Q: What does r²SCAN give for C40 HfSn2?
A: The formation energy is -0.26 eV per atom.